Simulation summary

Al5ZnHf6 in Cmmm by BEEF-vdW -> calculated energy gap 0.0 eV
NaCl-type neptunium monoselenide by DFT-HSE06 -> calculated energy gap 0.0 eV
TiMgN2 in I-42d by DFT-PBEsol -> calculated energy gap 2.2 eV
GaAlIn3PAs4 in C2 by GLLB-SC -> calculated energy gap 0.9 eV